Calculated properties

loss of one H atom from adsorbed CCHCHCCCH₂CC to the Ir(211) surface, leaving CCHCHCCCHCC* and H* by harmonic transition-state theory on r²SCAN+rVV10//rev-vdW-DF2 (remark: the same calculation in rev-vdW-DF2 missed its lab check on barriers) -> log10 of the rate constant of the forward reaction in s⁻¹ at 200 °C 3.3, log10 of the rate constant of the forward reaction in s⁻¹ at 300 °C 5.0, log10 of the rate constant of the forward reaction in s⁻¹ at 400 °C 6.3, lg(k_rev/s⁻¹) at 300 °C, site-normalised, unit coverages 3.1
reaction Ru(chd)(CO)3* → Ru(CO)3* + chd* on Ru(10-11), chd: 1,3-cyclohexadiene by harmonic transition-state theory on r²SCAN+rVV10//rev-vdW-DF2 (remark: the same calculation in rev-vdW-DF2 missed its lab check on barriers; the saddle has no imaginary mode on a rigid slab; the barrier may be too low, as DFT didn't follow the whole path; an earlier saddle may be higher) -> log10 of the rate constant of the forward reaction in s⁻¹ at 200 °C 9.6, log10 of the rate constant of the forward reaction in s⁻¹ at 300 °C 10.1, log10 of the rate constant of the forward reaction in s⁻¹ at 400 °C 10.5, log10 of the probability of reaction per surface impingement from the gas at 300 °C 0.0
reaction SiOCH(CH3)2* → CH3CH(CH3)O* + Si* on Si-terminated C49-TiSi2(021) (axes a < c < b) by harmonic transition-state theory on rev-vdW-DF2 (remark: this method missed its lab check on barriers) -> log10 of the rate constant of the forward reaction in s⁻¹ at 200 °C 3.3, log10 of the rate constant of the forward reaction in s⁻¹ at 300 °C 4.9, log10 of the rate constant of the forward reaction in s⁻¹ at 400 °C 6.0, lg(k_rev/s⁻¹) at 300 °C, site-normalised, unit coverages 2.9
loss of one O atom from adsorbed CH₃CO to the Rh(211) surface, leaving CH₃C* and O* by harmonic transition-state theory on RPBE//rev-vdW-DF2 -> log10 of the rate constant of the forward reaction in s⁻¹ at 200 °C -3.5, log10 of the rate constant of the forward reaction in s⁻¹ at 300 °C -0.9, log10 of the rate constant of the forward reaction in s⁻¹ at 400 °C 0.9, lg(k_rev/s⁻¹) at 300 °C, site-normalised, unit coverages -1.1
surface reaction SiH₃SiH₂SiH₂_ads → SiH₃SiH₂_ads + SiH₂_ads on NbSi₂(101̄2), Si termination by harmonic transition-state theory on r²SCAN+rVV10//rev-vdW-DF2 (remark: the same calculation in rev-vdW-DF2 missed its lab check on barriers) -> log10 of the rate constant of the forward reaction in s⁻¹ at 200 °C 9.3, log10 of the rate constant of the forward reaction in s⁻¹ at 300 °C 10.1, log10 of the rate constant of the forward reaction in s⁻¹ at 400 °C 10.7, lg(k_rev/s⁻¹) at 300 °C, site-normalised, unit coverages 4.5
loss of one H atom from adsorbed CH₂NH₂ to the W(110) surface, leaving CH₂NH* and H* by harmonic transition-state theory on optB88-vdW//rev-vdW-DF2 (remark: the same calculation in rev-vdW-DF2 missed its lab check on barriers) -> log10 of the rate constant of the forward reaction in s⁻¹ at 200 °C 3.7, log10 of the rate constant of the forward reaction in s⁻¹ at 300 °C 5.4, log10 of the rate constant of the forward reaction in s⁻¹ at 400 °C 6.5, lg(k_rev/s⁻¹) at 300 °C, site-normalised, unit coverages -3.3
elementary step *(CH₃)₃CN → *CH₃C(CH₂)(CH₃)N + *H on tetragonal-phase MoSi₂(110) with mixed Mo/Si termination by harmonic transition-state theory on RPBE//rev-vdW-DF2 -> log10 of the rate constant of the forward reaction in s⁻¹ at 200 °C 0.1, log10 of the rate constant of the forward reaction in s⁻¹ at 300 °C 2.3, log10 of the rate constant of the forward reaction in s⁻¹ at 400 °C 3.7, lg(k_rev/s⁻¹) at 300 °C, site-normalised, unit coverages 7.2
*SiCl₂ → *SiCl + *Cl on NiSi₂(111) (Si-terminated) by harmonic transition-state theory on optB88-vdW//rev-vdW-DF2 (remark: the same calculation in rev-vdW-DF2 missed its lab check on barriers) -> log10 of the rate constant of the forward reaction in s⁻¹ at 200 °C 10.3, log10 of the rate constant of the forward reaction in s⁻¹ at 300 °C 10.7, log10 of the rate constant of the forward reaction in s⁻¹ at 400 °C 11.0, lg(k_rev/s⁻¹) at 300 °C, site-normalised, unit coverages 8.6, log10 of the probability of reaction per surface impingement from the gas at 300 °C 0.0
reaction Ru(dmbd)(CO)3* → Ru(dmbd)(CO)2* + CO* on Al-terminated RuAl(100), dmbd: 2,3-dimethylbutadiene by harmonic transition-state theory on RPBE//rev-vdW-DF2 (remark: the reactant is unbound in this method, so this means little) -> log10 of the rate constant of the forward reaction in s⁻¹ at 200 °C 3.9, log10 of the rate constant of the forward reaction in s⁻¹ at 300 °C 5.4, log10 of the rate constant of the forward reaction in s⁻¹ at 400 °C 6.5
SiH₃SiHSiH₃* → SiH₃SiH* + SiH₃* reaction on silicon-terminated IrSi(011) (axes b < a < c) by harmonic transition-state theory on RPBE//rev-vdW-DF2 (remark: an adsorbate has partly split) -> log10 of the rate constant of the forward reaction in s⁻¹ at 200 °C 5.6, log10 of the rate constant of the forward reaction in s⁻¹ at 300 °C 6.7, log10 of the rate constant of the forward reaction in s⁻¹ at 400 °C 7.5
loss of one H atom from adsorbed CH₃CH₂OH to the Mo(110) surface, leaving CH₃CHOH* and H* by harmonic transition-state theory on RPBE//rev-vdW-DF2 -> log10 of the rate constant of the forward reaction in s⁻¹ at 200 °C 5.8, log10 of the rate constant of the forward reaction in s⁻¹ at 300 °C 7.0, log10 of the rate constant of the forward reaction in s⁻¹ at 400 °C 7.8, lg(k_rev/s⁻¹) at 300 °C, site-normalised, unit coverages 4.3, log10 of the probability of reaction per surface impingement from the gas at 300 °C -8.9
formation of cyclo[C(CCH₃)CCHCHCH]* and H* from cyclo[C(CCH₃)CHCHCHCH]* on the NiAl(110) facet with Al/Ni termination by harmonic transition-state theory on optB88-vdW//rev-vdW-DF2 (remark: the same calculation in rev-vdW-DF2 missed its lab check on barriers) -> log10 of the rate constant of the forward reaction in s⁻¹ at 200 °C 7.9, log10 of the rate constant of the forward reaction in s⁻¹ at 300 °C 8.8, log10 of the rate constant of the forward reaction in s⁻¹ at 400 °C 9.5, lg(k_rev/s⁻¹) at 300 °C, site-normalised, unit coverages 8.0
surface reaction CH₂NH_ads → CH₂_ads + NH_ads on Mo₅Si₃(110), Si termination by harmonic transition-state theory on optB88-vdW//rev-vdW-DF2 (remark: the same calculation in rev-vdW-DF2 missed its lab check on barriers; a much lower path may exist) -> log10 of the rate constant of the forward reaction in s⁻¹ at 200 °C -4.0, log10 of the rate constant of the forward reaction in s⁻¹ at 300 °C -0.9, log10 of the rate constant of the forward reaction in s⁻¹ at 400 °C 1.3, lg(k_rev/s⁻¹) at 300 °C, site-normalised, unit coverages -5.9, log10 of the probability of reaction per surface impingement from the gas at 300 °C -0.4
the reaction MoO2(NH2)Br2* → MoO2Br2* + NH2* on Mo/N-terminated β-Mo2N(001) by harmonic transition-state theory on r²SCAN+rVV10//rev-vdW-DF2 (remark: the same calculation in rev-vdW-DF2 missed its lab check on barriers; further bonds break past the saddle) -> log10 of the rate constant of the forward reaction in s⁻¹ at 200 °C 6.7, log10 of the rate constant of the forward reaction in s⁻¹ at 300 °C 7.8, log10 of the rate constant of the forward reaction in s⁻¹ at 400 °C 8.5, lg(k_rev/s⁻¹) at 300 °C, site-normalised, unit coverages 2.4
reaction ring-C6* → chain-C6* on Al/Ir-terminated IrAl(110), chain-C6: a chain of bare carbon atoms, ring-C6: a ring of bare carbon atoms by harmonic transition-state theory on r²SCAN+rVV10//rev-vdW-DF2 (remark: the same calculation in rev-vdW-DF2 missed its lab check on barriers) -> log10 of the rate constant of the forward reaction in s⁻¹ at 200 °C 7.6, log10 of the rate constant of the forward reaction in s⁻¹ at 300 °C 8.6, log10 of the rate constant of the forward reaction in s⁻¹ at 400 °C 9.3, log10 kb(300 °C) in s⁻¹, backward reaction -2.5
CH₃OH_ads → CH₃O_ads + H_ads on silicon-terminated tetragonal WSi₂(112) by harmonic transition-state theory on r²SCAN+rVV10//rev-vdW-DF2 (remark: the same calculation in rev-vdW-DF2 missed its lab check on barriers) -> log10 of the rate constant of the forward reaction in s⁻¹ at 200 °C 9.3, log10 of the rate constant of the forward reaction in s⁻¹ at 300 °C 9.9, log10 of the rate constant of the forward reaction in s⁻¹ at 400 °C 10.3, lg(k_rev/s⁻¹) at 300 °C, site-normalised, unit coverages -4.0, log10 of the probability of reaction per surface impingement from the gas at 300 °C -0.1